Computed values

[PBE0-D3(BJ)//ωB97X-D3(BJ)] gas-phase dissociative ionization e⁻ + Si(vinyl)4 → Si(vinyl)3 + C2H3⁺ + 2 e⁻ (remark: not checked against measurements): thermodynamic threshold (T = 0 K) = 12.57 eV
[B2GP-PLYP-D3(BJ)//ωB97X-D3(BJ)] gas-phase dissociative ionization e⁻ + MoCp(CO)3 → MoCp(CO)2 + CO⁺ + 2 e⁻ (remark: not checked against measurements): thermodynamic threshold (T = 0 K) = 16.22 eV
[CCSD(T)//ωB97X-D3(BJ)] dissociative (e,2e) ionization of gas-phase Pd(PF₃) to PF₃⁺ and neutral Pd (remark: not checked against measurements): thermodynamic threshold (T = 0 K) = 13.40 eV
[ωB97M-V//ωB97X-D3(BJ)] the gas-phase dissociative electron attachment e⁻ + FSO3H → SO2F + OH⁻, parent molecule: fluorosulfonic acid (remark: not checked against measurements): thermodynamic threshold (T = 0 K) = 2.20 eV
[PBE0-D3(BJ)//ωB97X-D3(BJ)] gas-phase dissociative ionization e⁻ + SH(NEtMe) → S(NEtMe) + H⁺ + 2 e⁻ (remark: not checked against measurements): thermodynamic threshold (T = 0 K) = 16.42 eV
[ωB97M-V//ωB97X-D3(BJ)] the gas-phase ion-pair formation e⁻ + TiF4(OMe2) → TiF3(OMe2)⁺ + F⁻ + e⁻ (remark: not checked against measurements): thermodynamic threshold (T = 0 K) = 9.05 eV
[ωB97M-V//ωB97X-D3(BJ)] gas-phase dissociative electron attachment e⁻ + RhCp(CO)(PMe3) → RhCp(PMe3)⁻ + CO (remark: not checked against measurements; far from the other functionals): thermodynamic threshold (T = 0 K) = 1.64 eV
[r2SCAN-D4//ωB97X-D3(BJ)] gas-phase dissociative ionization e⁻ + MoO2(NMe2) → MoO2 + NMe2⁺ + 2 e⁻ (remark: not checked against measurements; a ground state's spin is unsure; the ion is taken intact, though it has a lower isomer): thermodynamic threshold (T = 0 K) = 12.39 eV